First-principles data

KLaHgSe3 in R3m was studied in r2SCAN+rVV10, where its calculated density equals 5.52 g cm⁻³ and its cohesive energy E_c equals 3.77 eV atom⁻¹. Within r2SCAN, cubic TiBa2PoO6 in Fm-3m is found to have a calculated density of 7.05 g cm⁻³, an energy above the lowest-energy combination of other phases of 20 meV/atom and a cohesive energy E_c of 5.46 eV atom⁻¹. Within rev-vdW-DF2, RuOCl2 in Immm is found to have a calculated density of 4.25 g cm⁻³ and an energy above the lowest-energy combination of other phases of -53 meV/atom. Within PBEsol, hexagonal yttrium monotelluride (YTe) in P-6m2 is found to have a calculated density of 6.34 g cm⁻³ and an electronic density of states at the Fermi level N(E_F) of 0.47 per eV per atom. Within r2SCAN+rVV10, dolomite-type SrSnB2O6 is found to have a calculated density of 4.56 g cm⁻³, an energy above the lowest-energy combination of other phases of -5 meV/atom and a cohesive energy E_c of 6.19 eV atom⁻¹. cubic CuAt in F-43m was studied in r2SCAN+rVV10, where its calculated density equals 7.65 g cm⁻³ and its energy above the lowest-energy combination of other phases equals 62 meV/atom. In the lab, AlNaSi3O8 (analbite, P-1) shows a density of 2.62 g/cm³ (293 K). Within r2SCAN, monoclinic AlNaSi3O8 in Pc is found to have a calculated density of 2.55 g cm⁻³, an energy above the lowest-energy combination of other phases of 0 meV/atom and a cohesive energy E_c of 6.19 eV atom⁻¹. Within r2SCAN, monoclinic Cu2FeP2 in C2/m is found to have a calculated density of 5.91 g cm⁻³, an energy above the lowest-energy combination of other phases of 246 meV/atom, a cohesive energy E_c of 3.86 eV atom⁻¹ and an electronic density of states at the Fermi level N(E_F) of 0.38 per eV per atom. When Ca3P2 (trigonal, R3m) is measured, the density is 2.51 g/cm³. monoclinic calcium phosphide (Ca3P2) in C2/m was studied in r2SCAN, where its calculated density equals 2.22 g cm⁻³, its energy above the lowest-energy combination of other phases equals -33 meV/atom and its cohesive energy E_c equals 3.94 eV atom⁻¹. Within r2SCAN+rVV10, RbCaI3 in R-3c is found to have a calculated density of 3.86 g cm⁻³, an energy above the lowest-energy combination of other phases of 39 meV/atom and a cohesive energy E_c of 3.26 eV atom⁻¹. monoclinic Cs2Br3Cl3 in P21/m was studied in r2SCAN+rVV10, where its calculated density equals 3.67 g cm⁻³, its energy above the lowest-energy combination of other phases equals 6 meV/atom and its cohesive energy E_c equals 2.52 eV atom⁻¹. Within r2SCAN+rVV10, tetragonal Sn2KCl5 in I4/mcm is found to have a calculated density of 3.50 g cm⁻³, an energy above the lowest-energy combination of other phases of -15 meV/atom and a cohesive energy E_c of 3.32 eV atom⁻¹. As measured, Li2SiF6 (hexagonal, P321) has a density of 2.8 g/cm³. Within r2SCAN, trigonal lithium hexafluorosilicate (Li2SiF6) in P-31m (spin polarisation off) is found to have a calculated density of 3.20 g cm⁻³ and a cohesive energy E_c of 4.81 eV atom⁻¹. In the lab, TaBO4 (I41/amd) shows a density of 7.86 g/cm³ (behierite). Within r2SCAN, behierite (tantalum borate) is found to have a calculated density of 8.00 g cm⁻³, an energy above the lowest-energy combination of other phases of -68 meV/atom and a cohesive energy E_c of 7.18 eV atom⁻¹. rhombohedral HgBaF4 in R-3m was studied in r2SCAN, where its calculated density equals 6.77 g cm⁻³, its energy above the lowest-energy combination of other phases equals 46 meV/atom and its cohesive energy E_c equals 3.85 eV atom⁻¹. Within r2SCAN+rVV10, monoclinic HgCsSbSe3 in Cc is found to have a calculated density of 5.89 g cm⁻³, an energy above the lowest-energy combination of other phases of 12 meV/atom and a cohesive energy E_c of 2.71 eV atom⁻¹. Experimentally, BaCa(CO3)2 (barytocalcite, P21/m) has a density of 3.65 g/cm³ (calculated from X-ray cell). Within r2SCAN, rhombohedral barium calcium carbonate (BaCa(CO3)2) in R32 is found to have a calculated density of 3.49 g cm⁻³, an energy above the lowest-energy combination of other phases of 22 meV/atom and a cohesive energy E_c of 6.06 eV atom⁻¹. orthorhombic PaPS in Pca21 was studied in r2SCAN, where its calculated density equals 6.94 g cm⁻³, its energy above the lowest-energy combination of other phases equals 127 meV/atom and its cohesive energy E_c equals 5.65 eV atom⁻¹. Within r2SCAN, Pd3TlInSe2 in R-3m is found to have a calculated density of 9.20 g cm⁻³, an energy above the lowest-energy combination of other phases of 63 meV/atom, a cohesive energy E_c of 3.57 eV atom⁻¹ and an electronic density of states at the Fermi level N(E_F) of 0.37 per eV per atom. Within r2SCAN, tetragonal Ag2CaGe2 in I4/mmm is found to have a calculated density of 6.54 g cm⁻³, an energy above the lowest-energy combination of other phases of 15 meV/atom, a cohesive energy E_c of 3.44 eV atom⁻¹ and an electronic density of states at the Fermi level N(E_F) of 0.27 per eV per atom. YScCo4Ge2Si2 in P4/mmm was studied in r2SCAN, where its calculated density equals 6.56 g cm⁻³, its energy above the lowest-energy combination of other phases equals 18 meV/atom, its cohesive energy E_c equals 5.04 eV atom⁻¹ and its electronic density of states at the Fermi level N(E_F) equals 0.41 per eV per atom. Within r2SCAN, hexagonal Pt6CaKB2 in P6/mmm is found to have a calculated density of 13.61 g cm⁻³, an energy above the lowest-energy combination of other phases of 20 meV/atom, a cohesive energy E_c of 5.53 eV atom⁻¹ and an electronic density of states at the Fermi level N(E_F) of 0.25 per eV per atom. Within PBEsol, rhombohedral ZrYSe2 in R-3m is found to have a calculated density of 6.59 g cm⁻³ and an electronic density of states at the Fermi level N(E_F) of 0.53 per eV per atom. K4Ti3S14 in C2/c was studied in r2SCAN+rVV10, where its calculated density equals 2.54 g cm⁻³, its energy above the lowest-energy combination of other phases equals -34 meV/atom and its cohesive energy E_c equals 4.10 eV atom⁻¹.